DFT results

[HSE06 ΔSCF on r²SCAN geometries] a-InGaZnO4 model prepared by cooling at 270 K/ps, In atom (neighbours O at 2.10, 2.13, 2.14, 2.15 and 2.17 Å; nearest metal In at 3.19 Å), melt-quench model no. 1, without defects (remark: not checked against measurements; a learned potential made the glass): core-level In 3d binding-energy shift (relative to its element's mean in the defect-free film) = -0.01 eV